Simulation summary

## w-BN [P63mc, hexagonal], +1.5% (0001) biaxial strain
PET-OMAD-S (machine-learned potential) results
energy relative to the unstrained cell: 8.268 meV/atom
mean in-plane stress, positive in tension: 14.48 GPa

## Hf4S3SeTe4, sheet, strained -2% along both in-plane axes
MACE-MPA-0 (machine-learned potential) results
energy relative to the unstrained cell: 6.574 meV/atom
mean in-plane stress, positive in tension: -1.272 N/m